{"formula": "Ba2Pb2As2O", "sg": "I4/mmm", "xc": "r²SCAN+rVV10", "density of states within about 0.2 eV of the Fermi level [states/eV per atom]": 0.109}